First-principles data

Crystal	Symmetry	Case	Functional	Remark	Result
regular O site near the interface between amorphous InGaZn₄O₇ and amorphous HfO₂ on top of it	-	3.1 Å into the amorphous HfO2 from interface 2, total charge +1, reaction: O-H → H on another O, sought towards the channel's middle	r²SCAN + harmonic transition-state theory	one path at one site in one model; the products have a lower arrangement; only H's modes are counted, with one too many at the saddle; no tunnelling; not checked against measurements	kinetic isotope effect on the reverse rate, hydrogen over deuterium (at 125 °C) 2.3; kinetic isotope effect on the reverse rate, hydrogen over deuterium (at 400 °C) 1.5
dissociation of gaseous GeCl₃(NiPr₂)⁻ into GeCl₃ and NiPr₂⁻	-	-	ωB97M-V//ωB97X-D3(BJ)	not checked against measurements	dissociation energy at 0 K 3.64 eV
fluorite-type CoSi₂(111)/Cl (3.3 nm⁻²)/CoSi₂(111) junction with both leads Si-terminated	-	listed from the bottom up, close-packed rows parallel, the two leads aligned	GGA-PBEsol	the same calculation in r2SCAN missed its lab check; an idealized interface; the parted faces rebuild; a lower structure may exist	work of separation (at the weakest cut) 1.84 J/m²
gas-phase abstraction from TiCl₄ by SiCl₃ to form TiCl₃ and SiCl₄	-	-	ωB97X-D3(BJ)	-	Ti-Cl distance (reacting bond in the first reactant) 2.16 Å; Ti-Cl Mayer bond order (reacting bond in the first reactant) 1.20; Hirshfeld charge on the Ti in the first reactant 0.42 e
hcp Ru	-	point defect V_Ru	RPBE	the same calculation in PBEsol missed its lab check	lowest principal value of the elastic dipole (positive if it expands the crystal) -8.0 eV; middle principal value of the elastic dipole (positive if it expands the crystal) -7.5 eV; highest principal value of the elastic dipole (positive if it expands the crystal) -7.5 eV
Zr₂Al	I4/mcm	-	r²SCAN+SOC + Boltzmann transport	the same calculation in r2SCAN missed its lab check; the mean free path is too short for Boltzmann transport to be reliable	phonon-limited resistivity at 373 K (along a) 67.4 μΩ cm; phonon-limited resistivity at 373 K (along c) 41.5 μΩ cm; phonon-limited resistivity at 373 K (averaged over directions) 55.8 μΩ cm
amorphous indium gallium zinc oxide with an atomic ratio of In:Ga:Zn = 2:1:2	-	Zn atom (neighbours O at 1.89, 1.91, 1.94 and 2.01 Å; nearest metal Ga at 2.86 Å; 3.48 Å from the defect) at an O vacancy (charge +2; the missing O was bonded to 1 In and 3 Zn; nearest metals Zn at 1.8 Å, Zn at 2.7 Å, In at 3.1 Å, Zn at 3.5 Å and Ga at 3.6 Å)	r²SCAN	not checked against measurements; a learned potential made the glass; includes a lasting rearrangement of the glass; without the cell's charged background, about 0.2 eV higher per unit of positive charge; with the core hole its sign may differ	initial-state Zn 1s binding-energy shift (relative to its element's mean in the defect-free film) -0.88 eV; initial-state Zn 1s binding-energy shift (relative to the same atom without the defect) -0.78 eV
greenockite (CdS)	-	point defect Sb_S	HSE	not checked against measurements	emission width at 300 K (electron capture at charge 0) 0.37 eV
gas-phase reaction Zn(iPr)2 + HF → Zn(iPr)F + C3H8	-	-	ωB97M-V//PBE0-D3(BJ)	not checked against measurements	reaction enthalpy at 298 K -125.5 kJ/mol; Gibbs energy of reaction at 298 K and 1 bar -130 kJ/mol; Gibbs energy of reaction at 500 K and 1 bar -134 kJ/mol; Gibbs energy of reaction at 700 K and 1 bar -137 kJ/mol
Cl⁺ fragment ion production via e⁻ + OsO₂Cl₂ → OsO₂Cl + Cl⁺ + 2e⁻ in the gas phase	-	-	CCSD(T)//ωB97X-D3(BJ)	not checked against measurements; some of this molecule's thresholds have a large triples correction	thermochemical threshold energy at 0 K 15.36 eV
zinc-blende SiGe	F-43m	interstitial C, an ordered alloy, charge 0, C2v symmetry	PBEsol at r²SCAN's lattice	-	mean distance from C to 2 Si neighbours (for the defect's C, 64-site cell, one k-point) 1.792 Å
amorphous In-Ga-Zn oxide (In:Ga:Zn = 3:1:2)	-	O atom (bonded to 2 In and 1 Ga; 3.29 Å from the defect) at an O vacancy (charge +2; the missing O was bonded to 1 In, 1 Ga and 2 Zn; nearest metals Zn at 2.6 Å, Zn at 2.9 Å, Ga at 3.1 Å, In at 3.1 Å and In at 3.4 Å)	LAK on r²SCAN geometries	such values missed their lab check; a learned potential made the glass; includes a lasting rearrangement of the glass	quadrupole coupling C_Q of ¹⁷O 4.46 MHz
single C atom inserted into amorphous Ti₄₂Si₈N₅₀	-	in one cell, at the highest saddle of the easiest endless path, with nearby atoms N 1.33, Ti 2.09, Ti 2.15, Ti 2.22 Å away, without zero-point energy	PBEsol on rescaled r²SCAN geometries	not checked against measurements; for H in metallic glasses such barriers are mostly above the measured ones; a learned potential made the glass	activation energy of permeation (per atom, from diamond) 2.81 eV
Zn/Si co-substituted wurtzite AlN with cation-site fractions of 16.7% Zn and 16.7% Si	-	(0001) film at +3% biaxial strain, one quasi-random Al32Zn8Si8N48 cell	GGA-PBEsol	the same calculation in r2SCAN+rVV10 missed its lab check	optical permittivity perpendicular to c 4.97; optical permittivity along c 5.12
niobium at the coincidence-lattice interface of molybdenum (110) with the tantalum-terminated (0001) face of WC-type TaN	-	one solute atom per 1.05 nm², matched at 15:14 surface cells, rotated by 0.4°, TaN strained by 1.4% and -0.7%	GGA-PBEsol	the same calculation in r2SCAN missed its lab check; an idealized interface, with no sites tried inside the TaN	Rice-Wang change in the work of separation per solute atom (negative if embrittling) (solute on the TaN fracture surface) 1.48 eV
Sb_2 cluster on α-cristobalite SiO₂(101) with 4.9 single silanols per nm²	-	lowest flat-lying form	r²SCAN+rVV10	-	shortest Sb-Sb distance within the cluster 2.49 Å; shortest distance to a surface H atom 3.02 Å; net Bader charge on the cluster 0.09 e; net Hirshfeld spin moment on the cluster 0.0 μB; adhesion energy against the free cluster frozen in this shape (positive if bound) 0.39 eV